| Formula | System | Functional | Remark | ¹⁷O C_Q [MHz] |
|---|---|---|---|---|
| underdense amorphous InGaZnO₄ of density 4.75 g/cm³ | O atom (bonded to 3 In; 2.66 Å from the defect) at an O vacancy holding one H (charge -1; as H on metal; the missing O was bonded to 3 In; nearest metals In at 1.6 Å, In at 1.9 Å, In at 2.1 Å, Zn at 3.0 Å and Zn at 3.3 Å) | HSE06 on r2SCAN geometries | such values missed their lab check; a learned potential made the glass; it may ionize in a larger cell; metals trap two of the electrons, and in HSE06 such forms are almost never as stable as charge +1 | -3.15 |